Computed values

Task: estimate the PBEsol result for the band of the Si-O stretch of OH bonded to Hf and Si (one mode per cell) at the reacting site after the step O-H* + HfCl4 → O-HfCl3* + HCl on OH-terminated α-cristobalite SiO2(101) with 4.9 single Si-OH groups per nm² (1.6 nm² per periodic cell) (remark: not checked against measurements; the product may have lower forms; less sure, as it couples to atoms that were held).
Answer: I_IR per cell (E ⊥ surface) 27 km/mol